Computed values

compound, case, theory, remark, result
added carbon atom in amorphous W36Si14N50, "ensemble average over cells, no zero-point contribution", PBEsol on rescaled r²SCAN geometries, "not checked against measurements; a cell of the glass isn't fully settled; the settled glass's own saddles weren't calculated, which makes the barrier unsure; a most stable site has a host atom moved to another place, and a lower one may have been missed; the glass itself settled at a site, which makes this unsure; the glass itself settled at a saddle, which makes this unsure; leaves out a cell with no converged saddle; for H in metallic glasses such barriers are mostly above the measured ones; a learned potential made the glass", activation energy of diffusion 3.17 eV
rutile germanium dioxide, "Ge-site W, total spin moment of 1 μB in the +1 charge state and 2 μB in the 0 charge state", r2SCAN, one charge would lose its carrier to a band; such energies were too low in their lab check, vertical photoionization energy (electron release from charge 0) 0.68 eV; vertical emission energy if radiative (hole capture at charge 0) 1.83 eV
the gas-phase dissociation NbCl5(PMe3)⁺ → NbCl4(PMe3) + Cl⁺, -, ωB97M-V//ωB97X-D3(BJ), not checked against measurements, dissociation energy at 0 K 7.04 eV
the first transition state in the aqueous cleavage of the Ge-Ge bond of Ge(OH)2F-GeH3 (a cluster model of germanium) by HF, "3 further explicit waters, etchant at 1 mol/L, associative path; at this point: Ge-F forms and 2 H transfers", B3LYP-D4/C-PCM, -, Ge-Ge distance (bond to the leaving group) 2.429 Å; magnitude of the imaginary frequency 120 cm-1; Ge-F distance (forming bond) 2.212 Å; angle between the forming bond and the bond to the leaving group 83 degrees
monoclinic hafnium oxide, "pair made of Hf-site Ta and Hf-site Ca, charge -1, atom: Ta with 7 O at 1.90 to 2.24 Å, part of the defect", r2SCAN, -, Bader charge of Ta (ground state) 2.92 e
amorphous oxide with a metal composition of In:Ga:Zn = 4:1:1, "In atom (bonded to 4 O; to 6 O without the defect; 2.71 Å from the defect) at an O vacancy holding one H (charge -1; as H on metal; the missing O was bonded to 4 In; nearest metals In at 1.6 Å, In at 2.0 Å, In at 2.3 Å, In at 2.7 Å and In at 3.8 Å)", LAK on r²SCAN geometries, "such values missed their lab check, which had only other elements; a learned potential made the glass; it may ionize in a larger cell; metals trap two of the electrons, and in HSE06 such forms are almost never as stable as charge +1", quadrupole coupling C_Q of ¹¹⁵In -164 MHz
gaseous Mo(allyl)(CO)2, name: (allyl)dicarbonylmolybdenum, G0W0@ωB97X-D3(BJ)//ωB97X-D3(BJ), not checked against measurements; a ground state's spin is unsure, "binding energy of occupied level 13 (counted from the highest, with levels of like energy grouped) 15.0 eV; binding energy of occupied level 14 (counted from the highest, with levels of like energy grouped) 15.3 eV; binding energy of occupied level 15 (counted from the highest, with levels of like energy grouped) 16.4 eV; binding energy of occupied level 16 (counted from the highest, with levels of like energy grouped) 17.5 eV; binding energy of occupied level 17 (counted from the highest, with levels of like energy grouped) 18.3 eV; binding energy of occupied level 18 (counted from the highest, with levels of like energy grouped) 18.8 eV"
a-Ga-Zn-O (cation ratio Ga:Zn = 2:1), "Ga atom (bonded to 4 O; 2.00 Å from the defect) at an O vacancy (charge +2; the missing O was bonded to 2 Ga and 1 Zn; nearest metals Ga at 2.0 Å, Ga at 2.3 Å, Zn at 2.5 Å, Ga at 3.1 Å and Ga at 3.4 Å)", LAK on r²SCAN geometries, such values missed their lab check; a learned potential made the glass; includes a lasting rearrangement of the glass, quadrupole coupling C_Q of ⁷¹Ga 21.2 MHz